r2SCAN predicts that the Y-Zr-Fe compound YZrFe4 (F-43m) has a mean Bader atomic volume of yttrium of 14.3 Å³, a mean Bader atomic volume of zirconium of 15.8 Å³ and a mean Bader atomic volume of iron of 16.1 Å³. r2SCAN gives the Pd-Cu-Zn compound PdCuZn2 (P4/mmm) a mean Bader atomic volume of palladium of 16.8 Å³, a mean Bader atomic volume of copper of 12.5 Å³ and a mean Bader atomic volume of zinc of 11.9 Å³. r2SCAN gives scandium manganese copper carbide (Sc2Mn4Cu3C3) (C2/c) a mean Bader atomic volume of scandium of 10.2 Å³, a mean Bader atomic volume of manganese of 10.2 Å³, a mean Bader atomic volume of copper of 15.9 Å³ and a mean Bader atomic volume of carbon of 10.6 Å³. r2SCAN predicts that SrZr4(AsO4)6 (R-3) has a mean Bader atomic volume of strontium of 19.5 Å³, a mean Bader atomic volume of zirconium of 10.1 Å³, a mean Bader atomic volume of arsenic of 7.7 Å³ and a mean Bader atomic volume of oxygen of 17.4 Å³. r2SCAN gives YScPd4Sn2 (R-3m) a mean Bader atomic volume of yttrium of 14.4 Å³, a mean Bader atomic volume of scandium of 10.4 Å³, a mean Bader atomic volume of palladium of 20.6 Å³ and a mean Bader atomic volume of tin of 20.5 Å³. r2SCAN+U predicts that copper zinc platinum oxide (CuZnPtO4) (Imma) has a mean Bader atomic volume of copper of 9.1 Å³, a mean Bader atomic volume of zinc of 10.9 Å³, a mean Bader atomic volume of platinum of 12.2 Å³ and a mean Bader atomic volume of oxygen of 11.4 Å³. r2SCAN gives the Sc-Ti-Mo compound ScTi2Mo (P4/mmm) a mean Bader atomic volume of scandium of 15.0 Å³, a mean Bader atomic volume of titanium of 16.8 Å³ and a mean Bader atomic volume of molybdenum of 25.5 Å³. r2SCAN+rVV10 gives C16H18O6 (P-1) a mean Bader atomic volume of carbon of 9.1 Å³, a mean Bader atomic volume of hydrogen of 5.8 Å³ and a mean Bader atomic volume of oxygen of 15.6 Å³. r2SCAN+rVV10 predicts that C10H12Se4 (P21/c) has a mean Bader atomic volume of carbon of 11.2 Å³, a mean Bader atomic volume of hydrogen of 6.4 Å³ and a mean Bader atomic volume of selenium of 28.4 Å³. r2SCAN predicts that Li4Ba3Si2N6 (C2/m) has a mean Bader atomic volume of lithium of 3.2 Å³, a mean Bader atomic volume of barium of 23.3 Å³, a mean Bader atomic volume of silicon of 3.7 Å³ and a mean Bader atomic volume of nitrogen of 18.5 Å³. r2SCAN predicts that the Ba-Sr-Pd-Pt compound Ba2Sr6PdPt (Fm-3m) has a mean Bader atomic volume of barium of 57.0 Å³, a mean Bader atomic volume of strontium of 33.6 Å³, a mean Bader atomic volume of palladium of 59.9 Å³ and a mean Bader atomic volume of platinum of 60.3 Å³. r2SCAN gives strontium osmium oxide (SrOsO4) (Pbcm) a mean Bader atomic volume of strontium of 15.6 Å³, a mean Bader atomic volume of osmium of 10.2 Å³ and a mean Bader atomic volume of oxygen of 12.3 Å³. r2SCAN predicts that Ba3CrN3 (Cmcm) has a mean Bader atomic volume of barium of 26.3 Å³, a mean Bader atomic volume of chromium of 14.1 Å³ and a mean Bader atomic volume of nitrogen of 18.0 Å³. r2SCAN gives the V-Al compound V4Al41 (F-43m) a mean Bader atomic volume of vanadium of 15.2 Å³ and a mean Bader atomic volume of aluminum of 16.5 Å³. r2SCAN+rVV10 predicts that lanthanum selenide (La6Se5) (C2/m) has a mean Bader atomic volume of lanthanum of 28.1 Å³ and a mean Bader atomic volume of selenium of 32.7 Å³. r2SCAN+rVV10 gives Cs2TiTeSe2 (Cmcm) a mean Bader atomic volume of cesium of 38.7 Å³, a mean Bader atomic volume of titanium of 10.9 Å³, a mean Bader atomic volume of tellurium of 56.1 Å³ and a mean Bader atomic volume of selenium of 35.8 Å³.